| compound | space group | system | theory | remark | result |
|---|---|---|---|---|---|
| monoclinic ZrO2 | P21/c | Os on Zr's site, charge 0, spin 1, about C1 symmetry, nucleus: Os with 6 O at 1.92 to 2.15 Å, part of the defect and with the most spin | DD-PBE0 on HSE06 geometries | - | spin density integrated over the atom's Voronoi cell 1.508 electrons |
| wurtzite ZnO | P63mc | Ni on Zn's site, charge 0, spin 1, about Cs symmetry, nucleus: Zn with 4 O at 1.97 to 1.98 Å, 3.28 Å from the atom with the most spin, mean of 2 alike | r²SCAN on HSE06 geometries | - | C<sub>Q</sub>(⁶⁷Zn) 1.61 MHz; spin density integrated over the atom's Voronoi cell 0.000 electrons |
| bare Cu(111) slab | - | C atom (bonded to N and 3 C; one of 2 alike) of intact adsorbed SiH2(NHtBu)2, areal coverage of 0.67 per square nanometer | RPBE ΔSCF on r²SCAN+rVV10 geometries | its lab check passed, but had no case like this; a charge-transfer final state, so the main line may lie higher | E<sub>B</sub>(C 1s) (E<sub>F</sub> = 0, calibrated to one experimental line) 286.37 eV |
| alpha-quartz GeO2 | P3121 | N on O's site next to N on O's site, charge +1, C1 symmetry, local vibrational mode: the 3rd highest of 5, in a phonon gap | r²SCAN | its lab check passed, but had no case like this | ω<sub>harm</sub> 787 cm^-1; harmonic vibrational wavenumber after double ¹⁴N → ¹⁵N substitution of the defect's two N atoms 774 cm^-1; ω<sub>harm</sub> (¹⁶O → ¹⁸O at a nearby O) 762 cm^-1 |
| H-Si(111) surface | - | reaction SnH4(g) + H* → SnH3* + H2(g) (exchange with a surface group; the molecule's Sn atom gives one of its own H atoms to the leaving group, and takes the surface's) at a surface Si atom, simulation cell of area 1.15 nm² | transition-state theory on rev-vdW-DF2//r²SCAN+rVV10 | not checked against measurements | base-10 logarithm of the forward reaction rate (s⁻¹ per vacant site) for the gaseous reactant at 1 Torr and 400 °C -7.8; base-10 logarithm of the forward reaction rate (s⁻¹ per vacant site) for the gaseous reactant at 1 Torr and 600 °C -4.8; base-10 logarithm of the forward reaction rate (s⁻¹ per vacant site) for the gaseous reactant at 1 Torr and 800 °C -2.8; base-10 logarithm of the forward reaction rate (s⁻¹ per vacant site) for the gaseous reactant at 1 Torr and 1000 °C -1.5 |
| beta-trisilicon tetranitride | - | Hg on the Si site, charge -3, spin 1/2, about Cs symmetry, nucleus: N with 2 Si at 1.64 Å and 1 Hg at 2.42 Å, 2.42 Å from the atom with the most spin, mean of 2 alike | HSE06 | this charge is never the stable one | a<sub>iso</sub>(¹⁴N) 4.60 MHz; ¹⁴N dipolar HFCC A<sub>dip</sub> (A∥ = A<sub>iso</sub> + 2A_dip) 1.89 MHz; ¹⁴N quadrupole coupling constant e²qQ/h -1.66 MHz; η<sub>Q</sub> 0.45; spin density integrated over the atom's Voronoi cell 0.035 electrons; s-projected spin magnetization within the atom's PAW sphere 0.002 electrons |
| surface reaction HCHO_ads → HCO_ads + H_ads on Ru(0001) with 5.9 × 10¹⁴ cm⁻² of preadsorbed CH<sub>3</sub> | - | A = 1.02 nm² | RPBE//rev-vdW-DF2 | an adsorbed state may be short-lived | transition-state energy relative to the separately adsorbed products 0.77 eV |
| alpha-quartz silicon(IV) oxide | P3<sub>2</sub>21 | complex formed by a vacancy on the Si sublattice and H at an interstitial site, energetically preferred configuration in each charge state | HSE06 | depends on the cell's size; the supercell may bias an open shell's anisotropy; not checked against measurements | defect level E(0/-1) − E<sub>v</sub>, hydrostatic strain with ΔV/V₀ = -1.5% 3.516 eV; defect level E(0/-1) − E<sub>v</sub>, hydrostatic strain with ΔV/V₀ = +1.5% 3.738 eV; CTL (0/-1) referenced to the valence band edge, -2% in-plane biaxial strain on (001) 3.330 eV; (0/-1) charge transition level above the VBM at -1% strain under uniaxial stress along [100], most favorable defect orientation 3.597 eV; (0/-1) charge transition level above the VBM at +1% strain under uniaxial stress along [100], most favorable defect orientation 3.697 eV |